hexagonal La2O3 (space group P-3m1) | sX-LDA | theoretical minimum vertical band gap 5.105 eV [measured: La2O3 (C-form, Ia-3): optical gap = 5.6 eV (film, onset of strong absorption, UV absorption edge)]
ZnNiCo$_{2}$N (space group P4/mmm) | PBEsol | volume per atom 10.0 Å³ per atom